DFT results

When ordered Si$_{2.5}$Ge$_{0.5}$N$_4$ [Cc] is calculated with revPBE+D3(BJ), the theoretical E$_g$ is 4.46 eV.
We ran HSE06@PBE on Sn$_2$HfGeSi$_2$N$_8$ [Pm] and found that its theoretical E$_g$ is 2.91 eV.